Calculated properties

At the rVV10 level, C8H4F2O2 [C2/c] shows a calculated smallest direct gap of 3.825 eV.
According to HSE06+D3, CClF3 [Cmc2_1] (3 GPa) has a calculated smallest direct gap of 8.826 eV.
At the PBEsol0 level, CsK2TlCl4 [P2/m] ((010) biaxial strain, ε = +1%) shows a calculated smallest direct gap of 5.687 eV and a median energy of the optical transitions of 10.78 eV.
At the OFR2 level, Tl2AgRhCl6 [Fm-3m] shows a calculated smallest direct gap of 0.737 eV.
At the HSE06+D3 level, ZrS2Br2 [C2/m] shows a calculated smallest direct gap of 2.421 eV.
At the PBE0 level, SnCdSSe [P2/m] shows a calculated smallest direct gap of 1.269 eV.
At the r²SCAN level, LiTaO2 [P6_3/mmc] shows a calculated smallest direct gap of 1.999 eV.
At the MGGAC level, CaPbTl2Se2Br2 [R3m] (+3.6% shear strain between [0001] and [11-20]) shows a calculated smallest direct gap of 1.954 eV.
In experiments on unstrained Ca2SnO4 (Pbam), the band gap is 5.05 eV. According to MS-B86bl, Ca2SnO4 [Pbam] ((010) biaxial strain, ε = +1.5%) has a calculated smallest direct gap of 3.005 eV.
Measurements on K3Li2Nb5O15 (P4bm) find a band gap of 3.2 eV (298 K). According to OFR2, K3Li2Nb5O15 [P4/mbm] has a calculated smallest direct gap of 2.260 eV.
According to r²SCAN, RbYIn2Br6 [R3] ((10-10) biaxial strain, ε = +1.6%) has a calculated smallest direct gap of 3.647 eV.
According to HSE, KGaTe2 [I-42d] (with the lattice vectors of AgGaTe2) has a calculated smallest direct gap of 2.872 eV.